Ni_4 cluster supported on a MoSe2 monolayer, lowest-energy isomer identified, without surface reaction / HSE06+D3(BJ)//r2SCAN+rVV10 (remark: the same calculation in r2SCAN+rVV10 missed its lab check; rests on an intact structure that is metastable against reacting with the surface) / energy released per atom when isolated adatoms aggregate into the cluster (positive if exothermic) 0.13 eV / energy released per atom on forming the adsorbed cluster from free gas-phase atoms (positive if exothermic) 2.25 eV / ΔE of fission into supported clusters of size 2 and 2 1.23 eV
reaction Ni(acac)* → Ni(CH3C(O)CHC(CH2)O)* + H* on Si-terminated NiSi2(111), acac: acetylacetonate / harmonic transition-state theory on r2SCAN+rVV10//rev-vdW-DF2 (remark: the same calculation in rev-vdW-DF2 missed its lab check on barriers; the barrier may be far too high, as the path may not begin at the reactant's lowest pose) / log10 of the forward rate coefficient in s⁻¹ at 200 °C 1.4 / log10 of the forward rate coefficient in s⁻¹ at 300 °C 3.5 / log10 of the forward rate coefficient in s⁻¹ at 400 °C 4.9 / 300 °C reverse rate constant per site at unit coverages, log10(k/s⁻¹) 2.0
gas-phase reaction [AlH2(OtBu)]2 → 2 AlH2(OtBu) / a collision-limit estimate on ωB97M-V//PBE0-D3(BJ) (remark: not checked against measurements) / upper-limit estimate of log10(k_∞ / s⁻¹) at T = 200 °C -7.8 / upper-limit estimate of log10(k_∞ / s⁻¹) at T = 300 °C -2.8 / upper-limit estimate of log10(k_∞ / s⁻¹) at T = 400 °C 0.7
O-covered Mo(110) (0.50 ML, threefold sites, 2×1), surface Mo atom (bonded to H, O and 10 Mo, and to Ge of the adsorbate; 1.1 Å below the adsorbate-free surface's top heavy atom; one of 2 alike) beside reacted GeH4 (split into GeH3 (on Mo) and H (on Mo)), at a coverage of 0.89/nm² / r2SCAN ΔSCF on r2SCAN+rVV10 geometries (remark: its lab check passed, but had no case like this; other products may be lower) / Mo 3d5/2 BE (vs. E_F, one-point calibration to experiment) 228.03 eV / molybdenum 3d5/2 core-electron binding energy shift (ΔCEBE) from the same level in the substrate 0.14 eV / initial-state term of ΔE_B(Mo 3d5/2) relative to the substrate line 0.22 eV / final-state contribution to the Mo 3d5/2 core-level shift relative to the substrate peak -0.08 eV
gas-phase dissociative ionization e⁻ + ZnEt(SMe) → Zn(SMe)⁺ + C2H5 + 2 e⁻ / B2GP-PLYP-D3(BJ)//ωB97X-D3(BJ) (remark: not checked against measurements) / thermochemical reaction threshold ΔE(0 K) 10.52 eV
gas-phase dissociative attachment (e + TeCl(NCO) → NCO⁻ + TeCl) / CCSD(T)//ωB97X-D3(BJ) (remark: not checked against measurements) / thermochemical reaction threshold ΔE(0 K) -1.07 eV
tetragonal zirconia (ZrO2) [P4_2/nmc, tetragonal], tetragonal structure, in tension along [001], other stresses relaxed / r2SCAN / length of the most stretched Zr–O bond at 0% tensile strain 2.399 Å / length of the most stretched Zr–O bond at 1% tensile strain 2.418 Å / length of the most stretched Zr–O bond at 2.5% tensile strain 2.447 Å
clean (111) surface of copper, reaction [CHO2]* + Hf(NMe2)4 → NMe2* + [CHO2]Hf(NMe2)3* (Hf(NMe2)4 = tetrakis(dimethylamido)hafnium) at a full inhibitor layer of HCOOH (bound by HCOOH → CHO2* + ½ H2; 6.7 per nm²), in-plane cell area 1.48 nm², pressure of the gas 10 Pa / transition-state theory on rev-vdW-DF2//r2SCAN+rVV10 (remark: not checked against measurements; from a constrained structure, not a true saddle; with estimated vibrations) / log10 of the first-order rate constant for reaction of the adsorbed species, in s⁻¹, at 250 °C 1.8
Ge–H bond scission by OH⁻(aq) in the Ge(GeH3)(OH)2-H cluster model of germanium, 3 added explicit waters, c(etchant) = 1 mol/L, along the associative path / LC-ωPBE-D3(BJ)/SMD//B3LYP-D4 (remark: this method missed its lab check; the change with temperature is unreliable; ωB97M-V's barriers for Ge and SiGe are far above those from measured etch rates) / log10 of the pseudo-first-order Eyring rate constant per bond in s⁻¹ at 80 °C and 1 mol/L etchant -4.3
near-interface V_O, SiO2 on the polar faces of GaN, interface 1 between GaN (Ga face, (0001)) and amorphous SiO2, 1.2 Å into the SiO2, mixed site with 1 Ga and 1 Si neighbours / HISS (remark: one site in one model; shallow levels aren't counted) / thermodynamically stable charge state for E_F at the GaN valence band maximum 2 e / lowest-energy charge state with the Fermi level at the GaN CBM 0.00 e
amorphous indium gallium zinc oxide with an atomic ratio of In:Ga:Zn = 10:1:1, O atom (bonded to 3 In and 1 Ga; 2.93 Å from the defect) at an O vacancy (charge 0; the missing O was bonded to 2 In and 1 Ga; nearest metals Ga at 1.8 Å, In at 2.1 Å, In at 2.6 Å, In at 3.1 Å and In at 3.2 Å) / LAK on r2SCAN geometries (remark: such values missed their lab check; a learned potential made the glass; it may ionize in a larger cell) / electric quadrupole coupling constant C_Q of the O-17 nucleus -2.78 MHz
alpha-Al2O3 [R-3c], Br on O's site, net spin 2 μB at charge +3 and 1 μB at charge +2 / HSE06 + one-dimensional multiphonon theory (remark: one charge is never the lowest (negative U); the spin is unsure; the repulsion is overstated; such values missed their lab check badly, and real capture can be far faster) / σ_p(T = 300 K) for direct multiphonon capture of a hole at a defect of charge +2 4.7e-23 cm² / σ_p(T = 450 K) for direct multiphonon capture of a hole at a defect of charge +2 3.6e-22 cm² / hole capture coefficient C_p at room temperature by direct multiphonon capture, initial charge state +2 3.8e-16 cm³/s / local Arrhenius activation energy of the cross-section for capturing a hole at charge +2, near 300 K 0.14 eV
gas-phase reaction Mo(C2H4)(CO)5 → Mo(C2H4)(CO)4 + CO / ωB97M-V//PBE0-D3(BJ) (remark: this method missed its lab check) / DH_298 (bond dissociation enthalpy) 136.8 kJ mol⁻¹ / Δ_rG (298 K, 1 bar) 89 kJ mol⁻¹ / Δ_rG (500 K, 1 bar) 56 kJ mol⁻¹ / Δ_rG (700 K, 1 bar) 23 kJ mol⁻¹
third transition state in the aqueous cleavage of the Si-O bond of Si(OH)2F-OSiH3 (a cluster model of SiO2) by water (helped by HF), 3 further explicit waters, etchant at 1 mol/L, associative path; at this point: Si-O breaks / ωB97M-V/SMD//B3LYP-D4 / bond order (Wiberg) of the Si–O linkage to the departing fragment 0.21 / intrinsic atomic orbital partial charge on the central silicon atom 1.96 e / leaving-oxygen IAO charge -0.88 e
superlattice of alternating (111) layers of perovskite SrTiO3 and SrSnO3, repeat unit of 3 + 1 cation layers, cell fully relaxed in C2/m, pseudocubic a, b, c from shortest to longest, fixed-cell monodomain response at 0 K / LDA (remark: the same calculation in r2SCAN+rVV10 missed its lab check; its symmetry isn't settled; omits the quantum motion that keeps real SrTiO3 non-polar) / orientationally averaged static dielectric constant 85.2 / static permittivity ε_⊥ perpendicular to the layers 49.6 / static dielectric constant along a 75.2 / static dielectric constant along b 90.3 / c-axis static dielectric constant 90.3
reaction TiOCl⁺(g) → TiO⁺(g) + Cl(g) / ωB97M-V//ωB97X-D3(BJ) (remark: not checked against measurements) / 0 K dissociation energy 3.31 eV
amorphous-phase InGaZnO4, Ga atom (bonded to 4 O; 3.84 Å from the defect) at interstitial H (charge -1; as H on metal; nearest metals In at 1.8 Å, In at 2.0 Å, Ga at 3.0 Å, Ga at 3.0 Å and In at 3.1 Å) / LAK on r2SCAN geometries (remark: such values missed their lab check; a learned potential made the glass; usually not the lowest form at this charge; includes a lasting rearrangement of the glass) / ⁷¹Ga QCC (C_Q) 8.4 MHz
V_In + H near the interface of a-HfO2 on a-In3GaZn2O8, at a depth of 3.2 Å in amorphous In3GaZn2O8 from interface 1 / r2SCAN (remark: one site in one model; shallow levels aren't counted) / equilibrium trap charge state with E_F at E_v of a-In3GaZn2O8 0.00 e / most stable charge state when E_F lies at the CBM of a-In3GaZn2O8 -2 e
bare W(110), reaction Hf(NMe2)4 → C8H23HfN4* + H* (by C-H scission; Hf(NMe2)4 = tetrakis(dimethylamido)hafnium) at a full inhibitor layer of bis(dimethylamino)dimethylsilane (bound by SiMe2(NMe2)2 → SiC4H12N* + C2H6N*; 1.3 per nm²), less one molecule per cell,, 1.48 nm² cell / r2SCAN+rVV10 / reacting C-H distance at the transition state 1.48 Å / reacting H-W distance at the transition state 1.82 Å / reacting C-W distance at the transition state 2.37 Å
(110)-oriented θ-CuAl2 (Al-terminated)–Cl–θ-CuAl2 (Al2-terminated) sandwich with 8.2 interlayer atoms per nm², listed in order from bottom to top, close-packed rows aligned in plane / PBEsol (remark: the same calculation in r2SCAN missed its lab check; an idealized interface; a small or negative work is unsure) / minimum work of separation 0.01 J m-2
interstitial O near the a-Al2O3/a-InGaZnO4 interface, 5.0 Å from interface 2 in a-Al2O3, coordinated by 2 Al and 1 O in the 0 charge state and by 3 Al in the -2 charge state / HISS (remark: one site in one model; not converged with the cell's size; the same calculation in HSE06 missed its lab check) / effective correlation energy U for defect charge q = -1 -0.78 eV
the reaction TiCpCl3* + AlCl3* → TiCpCl2* + AlCl4* on Al-terminated Al3Ti(110) / harmonic transition-state theory on RPBE//rev-vdW-DF2 (remark: a lower path, on which other bonds change too, may exist) / 200 °C forward rate constant per site at unit coverages, log10(k/s⁻¹) 0.0 / 300 °C forward rate constant per site at unit coverages, log10(k/s⁻¹) 2.0 / 400 °C forward rate constant per site at unit coverages, log10(k/s⁻¹) 3.4 / 300 °C reverse rate constant per site at unit coverages, log10(k/s⁻¹) 3.8
orthorhombic CaPtP [Pmc2_1, orthorhombic], r²SCAN meta-GGA geometry, axes labelled b, c, a from longest to shortest / PBEsol + Boltzmann transport with a constant relaxation time (remark: the same calculation in r2SCAN missed its lab check on Hall coefficients for a constant mean free path; it has a gap, or nearly one, in some functional, so may be no metal; a component's sign depends on the scattering that is assumed; so anisotropic that a polycrystal's value can lie far from the mean) / ordinary low-field Hall coefficient R_H for B ∥ a at 295 K (negative for electrons) 95.3 ×10⁻¹⁰ m³/C / low-field Hall coefficient R_0 for H ∥ b at T = 295 K 66.3 ×10⁻¹⁰ m³/C / 295 K low-field ordinary Hall coefficient (B along c, electrons negative, holes positive) -12.7 ×10⁻¹⁰ m³/C / direction-averaged ordinary low-field Hall coefficient R_H at 295 K (negative for electrons) 49.6 ×10⁻¹⁰ m³/C
F transfer to the surface (RuF4* → RuF3* + F*) on the Al-terminated RuAl(100) slab with a preadsorbed I layer of 4.7 atoms nm⁻², surface cell area 1.07 nm² / r2SCAN+rVV10//rev-vdW-DF2 (remark: the same calculation in rev-vdW-DF2 missed its lab check on clean surfaces' barriers; the layer rearranges into a higher form than its reference, and a lower one may exist) / activation energy from the adsorbed reactant 0.95 eV / reverse reaction barrier with respect to separately adsorbed products 1.74 eV / transition-state destabilisation relative to the clean surface, both energies referenced to the gas (positive = less stable) 1.55 eV
freestanding (100)-oriented HfO2 thin film 6 cation layers thick, cut from the ferroelectric orthorhombic Pca2_1 phase, polar axis c, 1×2 cell, bare, doped with 2 N for O and 1 O vacancy per 51 Å² cell, dopants in the second cation layer / r2SCAN+rVV10 (remark: this method missed its lab check; the doped film is only metastable with the dopants in the middle) / energy of segregation from the center of the slab (negative if exothermic) -0.270 eV per N
Si adatom on the Si-terminated (011) surface of MnP-type RhSi, most stable termination, unreconstructed / PBEsol + transition-state theory with r2SCAN vibrations (remark: the same calculation in r2SCAN missed its lab check on pure metals' adatoms) / log10 of the in-plane defect diffusivity perpendicular to [100] in cm²/s at 300 °C -10.0 / common logarithm of the surface mass-transport product δD (cm³/s) across [100] in stoichiometric material at 100 °C -28.2 / common logarithm of the surface mass-transport product δD (cm³/s) across [100] in stoichiometric material at 300 °C -21.9 / common logarithm of the surface mass-transport product δD (cm³/s) across [100] in stoichiometric material at 400 °C -20.1
polar orthorhombic (Pca21) HfO2 with Al on 6.25% of the cation sites and compensating vacancies on 1.56% of the O sites, clamped to the polar phase's (111) plane at +1% biaxial strain, in its own lowest orientation, one quasi-random Hf30Al2O63 cell / LDA (remark: not checked against measurements) / ΔE relative to the polar Pca2_1 film 0.0 meV per formula unit
a-Ta2O5 (4.7 OH/nm²), reaction O-H* + HfCl4 → O-HfCl3* + HCl (first ligand exchange), 1.27 nm² supercell / rev-vdW-DF2//r2SCAN+rVV10 (remark: not checked against measurements; one patch of a glass that a learned potential made) / energy change on reactant adsorption (adsorbed minus separated) -1.94 eV / energy of reaction ΔE_r at the most favourable site studied (reactants and products both separated) -1.45 eV / E(adsorbed products before desorption) − E(separated reactants) -1.60 eV
P_Ti at the coherent C54-TiSi2(001)/O-terminated SiO2(0001) (α-quartz) interface, one solute in every 0.59 nm², 1:1 surface cells coincident, 0.1° twist, SiO2 lattice strained by -2.9% and -3.4%, axes ordered from a (shortest) to c (longest) / r2SCAN (remark: not checked against measurements; an idealized interface, with no sites tried inside the SiO2; the solute relaxes over 1 Å off that site) / minimum segregation energy over all sites, relative to a substitutional site in bulk TiSi2 (negative if bound) -2.66 eV
rupture of the Si–Cl bond of the post-halogen-etch silicon model cluster Si(SiH3)3–Cl by HF(aq), 3 added explicit waters, c(etchant) = 1 mol/L, along the associative path / LC-ωPBE-D3(BJ)/SMD//B3LYP-D4 (remark: this method missed its lab check; no saddle was found, so a constrained structure stands in for it) / free energy of the second transition state (Si–Cl bond breaking) relative to the isolated reactants at 25 °C 67.9 kJ mol⁻¹
a single Rh adatom on Rh(111) / r2SCAN+rVV10 (remark: this method missed its lab check on barriers; functionals disagree on its spin; the slab's magnetism may be an artefact) / E_a for hopping along the fast-diffusion direction 0.134 eV
gaseous CHFBrI, name: bromofluoroiodomethane / PBE0-D3(BJ)//ωB97X-D3(BJ) / ionisation energy (vertical) 9.69 eV